Calculated properties

alpha-Zr in #194 was studied in DFT (PBE), where its resistivity times mean free path, ρλ (in the basal plane) equals 16.00 10⁻¹⁶ Ω m² and its resistivity times mean free path, ρλ (along c) equals 10.50 10⁻¹⁶ Ω m². GeSi3 in Fmm2 (-1% uniaxial strain along [100]) was studied in DFT (r2SCAN), where its volume equals 21.7 Å³/atom. Within hybrid DFT (HSE06), KZnP in P63/mmc is found to have a computed band gap of 1.68 eV. In experiments on TiB (Pnma), the density is 4.56 g/cm³. NaCl-type TiB was studied in DFT (PBEsol), where its density equals 4.305 g/cm³, its mean distance to the nearest neighbour equals 2.245 Å, its lattice constant a equals 4.490 Å and its mean distance from the B site to its 6 nearest neighbours equals 2.245 Å. CsCl-type ZrRu (-1.5% biaxial strain in the (001) plane) was studied in DFT (PBEsol) (remark: without LO-TO splitting), where its top optical phonon equals 198 cm-1. Within DFT (PBEsol), defect chalcopyrite HgGa₂S₄ (remark: without LO-TO splitting) is found to have a top optical phonon of 359 cm-1. SnPb₃Te₄ in #221 was studied in DFT (r2SCAN) (remark: doubtful: it includes the strain energy of another functional's geometry), where its energy of formation equals -0.43 eV/atom. T2-MgAl₂C₂ was studied in DFT (PBE), where its hole mass (harmonic mean over directions) equals 0.609 m_e.